Crystal	Space group	Method	Average volume per atom [Å3/atom]
rhombohedral Mg₃Si₅As₆	R3	r2SCANh	22.8